Computed values

Compound & Space group & Theory & E$_{f}$ [eV/atom] \\
\hline
OsKO$_{2}$F$_{2}$ & C222$_{1}$, #20 & r2SCAN+rVV10 & -1.98 \\
AuSrP & P6$_{3}$/mmc, #194 & hybrid DFT (HSE06) & -0.98 \\
Mn$_{2}$CuO$_{4}$ & Imma, #74 & DFT (r2SCAN) & -1.72 \\
CoK$_{4}$H$_{6}$ & Im-3m, #229 & DFT (r2SCAN) & -0.20 \\